Calculated properties

We ran ωB97X-D3(BJ) (ωB97X-V for some structures) on the protonolysis reaction WHBr₄(g) + H₂(g) → WH₂Br₃(g) + HBr(g) and found that its ΔS‡ (298 K, 1 bar, doublet path, vs. separated reactants) is -115.2 J/(mol K) and its zero-point energy correction to the activation enthalpy from separated reactants (doublet pathway) is 6.7 kJ mol⁻¹.

When the gas-phase allyl/hydride exchange Ni(C3H5)Cp + SiH(CH₃)₃ → Ni(H)Cp + Si(CH₂CHCH₂)(CH₃)₃ is calculated with ωB97X-D3(BJ), the activation entropy ΔS‡ at 298 K and 1 bar for the singlet pathway from isolated reactants is -177.7 J/(mol K) and the ΔZPE‡ (singlet, relative to separated reactants) is 2.5 kJ mol⁻¹.

When the gas-phase abstraction Pt(CH3)2(cod) + O → Pt(cyclo[CH2CH2CHCHCH2CHCHCH])(CH3)2 + OH (cod: 1,5-cyclooctadiene) is calculated with ωB97X-D3(BJ), the transition-state entropy relative to the separated reactants at 298 K and 1 bar for the triplet pathway is -124.3 J/(mol K) and the zero-point correction to the triplet barrier height measured from the separated reactants is -10.3 kJ mol⁻¹.

When the gas-phase conversion of InF₃ to In(SiCl₃)F₂ via silylation by SiHCl₃ with release of HF is calculated with ωB97X-D3(BJ), the activation entropy ΔS‡ at 298 K and 1 bar for the singlet pathway from isolated reactants is -154.4 J/(mol K) and the ΔZPE‡ (singlet, relative to separated reactants) is -4.6 kJ mol⁻¹.

We ran ωB97X-D3(BJ) on the gas-phase ligand exchange WH2Cp2 + SiCl4 → WHCp2Cl + SiHCl3 and found that its activation entropy ΔS‡ at 298 K and 1 bar for the singlet pathway from isolated reactants is -167.5 J/(mol K) and its ΔZPE‡ (singlet, relative to separated reactants) is 3.0 kJ mol⁻¹.

When the protonolysis reaction TaH₂Cl₃(g) + H₂(g) → TaH₃Cl₂(g) + HCl(g) is calculated with ωB97X-D3(BJ), the activation entropy ΔS‡ at 298 K and 1 bar for the singlet pathway from isolated reactants is -104.3 J/(mol K) and the ΔZPE‡ (singlet, relative to separated reactants) is 8.1 kJ mol⁻¹.

We ran ωB97X-D3(BJ) on the gas-phase oxygen atom transfer reaction Ru(CH₂CHCHCH₂)(CO)₂ + N₂O → RuO(CH₂CHCHCH₂)(CO)₂ + N₂ and found that its activation entropy ΔS‡ at 298 K and 1 bar for the singlet pathway from isolated reactants is -139.5 J/(mol K) and its ΔZPE‡ (singlet, relative to separated reactants) is -7.0 kJ mol⁻¹.

We ran ωB97X-D3(BJ) on the gas-phase protolysis Hf(N(CH3)2)3Cp + HCOOH → Hf(N(CH3)2)3(HCOO) + CpH and found that its activation entropy ΔS‡ at 298 K and 1 bar for the singlet pathway from isolated reactants is -182.6 J/(mol K) and its ΔZPE‡ (singlet, relative to separated reactants) is -12.3 kJ mol⁻¹.

When gas-phase ligand exchange between Ga(C₂H₅)₃ and SiCl(CH₃)₃ to form Ga(C₂H₅)₂Cl and Si(CH₂CH₃)(CH₃)₃ is calculated with ωB97X-D3(BJ), the activation entropy ΔS‡ at 298 K and 1 bar for the singlet pathway from isolated reactants is -205.1 J/(mol K) and the ΔZPE‡ (singlet, relative to separated reactants) is 7.1 kJ mol⁻¹.

We ran ωB97X-D3(BJ) on the protolytic cleavage of a ligand from IrCl₃ by (CH₃)₂NNH₂ yielding Ir(CH₃N(CH₃)NH)Cl₂ and HCl in the gas phase and found that its transition-state entropy relative to the separated reactants at 298 K and 1 bar for the triplet pathway is -188.3 J/(mol K) and its zero-point correction to the triplet barrier height measured from the separated reactants is -7.6 kJ mol⁻¹.

When the gas-phase oxidative addition IrCp + H2O → IrHCp(OH) is calculated with ωB97X-D3(BJ), the transition-state entropy relative to the separated reactants at 298 K and 1 bar for the triplet pathway is -151.8 J/(mol K) and the zero-point correction to the triplet barrier height measured from the separated reactants is -1.6 kJ mol⁻¹.

When the gas-phase protolysis ZrCl4 + CH3CH(CH3)OH → Zr(CH3CH(CH3)O)Cl3 + HCl is calculated with ωB97X-D3(BJ), the activation entropy ΔS‡ at 298 K and 1 bar for the singlet pathway from isolated reactants is -163.4 J/(mol K) and the ΔZPE‡ (singlet, relative to separated reactants) is -10.1 kJ mol⁻¹.

When the protonolysis reaction SiCl(CH₃)(OH)₂(g) + H₂O(g) → SiCl(OH)₃(g) + CH₄(g) is calculated with ωB97X-D3(BJ), the activation entropy ΔS‡ at 298 K and 1 bar for the singlet pathway from isolated reactants is -179.9 J/(mol K) and the ΔZPE‡ (singlet, relative to separated reactants) is 4.8 kJ mol⁻¹.

We ran ωB97X-D3(BJ) on the protonolysis reaction SnH₃(CH₃)(g) + H₂(g) → SnH₄(g) + CH₄(g) and found that its activation entropy ΔS‡ at 298 K and 1 bar for the singlet pathway from isolated reactants is -110.6 J/(mol K) and its ΔZPE‡ (singlet, relative to separated reactants) is 5.7 kJ mol⁻¹.

We ran ωB97X-D3(BJ) on the protonolysis reaction Ta(CH₃O)Cl₄(g) + CH₃OH(g) → Ta(CH₃O)₂Cl₃(g) + HCl(g) and found that its activation entropy ΔS‡ at 298 K and 1 bar for the singlet pathway from isolated reactants is -171.7 J/(mol K) and its ΔZPE‡ (singlet, relative to separated reactants) is -7.2 kJ mol⁻¹.

When the protonolysis reaction MoCl₂F₄(g) + HCl(g) → MoCl₃F₃(g) + HF(g) is calculated with ωB97X-D3(BJ), the activation entropy ΔS‡ at 298 K and 1 bar for the singlet pathway from isolated reactants is -152.6 J/(mol K) and the ΔZPE‡ (singlet, relative to separated reactants) is 2.5 kJ mol⁻¹.

When the gas-phase protolysis Sc(Me-amd)3 + H2O2 → Sc(Me-amd)2(OOH) + HMe-amd (HMe-amd: N,N'-dimethylacetamidine, Me-amd: N,N'-dimethylacetamidinate) is calculated with ωB97X-D3(BJ), the activation entropy ΔS‡ at 298 K and 1 bar for the singlet pathway from isolated reactants is -199.8 J/(mol K) and the ΔZPE‡ (singlet, relative to separated reactants) is 1.5 kJ mol⁻¹.

When gas-phase ligand exchange between ReF₆ and Zn(C₂H₅)₂ to form Re(C₂H₅)F₅ and Zn(C₂H₅)F is calculated with ωB97X-D3(BJ), the ΔS‡ (298 K, 1 bar, doublet path, vs. separated reactants) is -183.8 J/(mol K) and the zero-point energy correction to the activation enthalpy from separated reactants (doublet pathway) is 7.2 kJ mol⁻¹.

We ran ωB97X-D3(BJ) on the gas-phase ligand exchange AlH(CH3)2 + Si(CH3)3(N(CH3)2) → AlH(N(CH3)2)(CH3) + Si(CH3)4 and found that its activation entropy ΔS‡ at 298 K and 1 bar for the singlet pathway from isolated reactants is -236.7 J/(mol K) and its ΔZPE‡ (singlet, relative to separated reactants) is 16.6 kJ mol⁻¹.

We ran ωB97X-D3(BJ) on the gas-phase abstraction Al(C2H5)3 + O → Al(C2H4)(C2H5)2 + OH and found that its transition-state entropy relative to the separated reactants at 298 K and 1 bar for the triplet pathway is -122.7 J/(mol K) and its zero-point correction to the triplet barrier height measured from the separated reactants is -14.0 kJ mol⁻¹.

We ran ωB97X-D3(BJ) on the gas-phase abstraction Rh(EtCp)(chd) + Br → Rh(cyclo[C(CHCH3)CHCHCHCH])(chd) + HBr (chd: 1,3-cyclohexadiene) and found that its ΔS‡ (298 K, 1 bar, doublet path, vs. separated reactants) is -119.9 J/(mol K) and its zero-point energy correction to the activation enthalpy from separated reactants (doublet pathway) is -19.4 kJ mol⁻¹.

We ran ωB97X-D3(BJ) on gas-phase ligand exchange between SnCl₄ and SiH(CH₃)₃ to form SnHCl₃ and SiCl(CH₃)₃ and found that its activation entropy ΔS‡ at 298 K and 1 bar for the singlet pathway from isolated reactants is -160.4 J/(mol K) and its ΔZPE‡ (singlet, relative to separated reactants) is 2.5 kJ mol⁻¹.

When the gas-phase protolysis Nb((CH3)3CN)(N(CH3)2)3 + (CH3)2NNH2 → Nb(CH3N(CH3)NH)((CH3)3CN)(N(CH3)2)2 + HN(CH3)2 is calculated with ωB97X-D3(BJ), the activation entropy ΔS‡ at 298 K and 1 bar for the singlet pathway from isolated reactants is -211.7 J/(mol K) and the ΔZPE‡ (singlet, relative to separated reactants) is -2.6 kJ mol⁻¹.

We ran ωB97X-D3(BJ) on the gas-phase ligand exchange Al(CH3)2Cl + Si(CH3)3(N(CH3)2) → Al(N(CH3)2)(CH3)Cl + Si(CH3)4 and found that its activation entropy ΔS‡ at 298 K and 1 bar for the singlet pathway from isolated reactants is -245.3 J/(mol K) and its ΔZPE‡ (singlet, relative to separated reactants) is 16.2 kJ mol⁻¹.